When the gas-phase dissociative ionization e⁻ + SnMe3(CH2Ph) → SnMe2(CH2Ph) + CH3⁺ + 2 e⁻ is calculated with r2SCAN-D4//ωB97X-D3(BJ) (remark: not checked against measurements), the thermochemical threshold Eth(0 K) is 12.77 eV.
We ran RPBE//rev-vdW-DF2 on an atomic iodine overlayer on the Si/Ti-terminated (131) surface of C54-phase TiSi2 (a < b < c setting) (lateral cell area: 1.11 nm²) (remark: not checked against measurements) and found that its mean energy of formation per adsorbate from I2(g) at 6.3 per nm² is -1.14 eV, its mean energy of formation per adsorbate from I2(g) at 7.2 per nm² is -0.92 eV and its mean energy of formation per adsorbate from I2(g) at 8.1 per nm² is -0.74 eV.
We ran DFT-r2SCAN on the jump of one solute Mo atom into a neighboring Ru vacancy in Ru in P63/mmc, #194 (jump vector (0.33, 0.67, 0.5) in fractional coordinates, jump length 2.64 Å) (remark: not checked against measurements) and found that its migration barrier is 1.63 eV.
When dissociative electron ionisation of isolated SiF3(OCH2CF3) (products: SiF3, rearranged OCH2CF3⁺, 2 e⁻) is calculated with PBE0-D3(BJ)//ωB97X-D3(BJ) (remark: not checked against measurements), the thermochemical threshold Eth(0 K) is 13.03 eV.